DFT (r2SCAN) run on Er(IO3)3 in P21/c finished: elastic modulus c46 = -1.5 GPa
DFT (r2SCAN) run on Fe4 In1 Sc1 in F-43m, no. 216 finished: reflectance dip wavelength = 460 nm, reflectivity at the dip = 46 %
r²SCAN+rVV10 run on Br5 Fr2 Pd1 in P4/mmm, no. 123 finished: average Bader charge of Fr = 0.86 e, average Bader charge of Pd = 0.64 e, average Bader charge of Br = -0.47 e
DFT (r2SCAN) run on Ge4 Ir4 Sr3 in I-43m, no. 217 finished: real relative permittivity (n² − k²) at 633 nm = 3.0, imaginary relative permittivity (2nk) at 633 nm = 11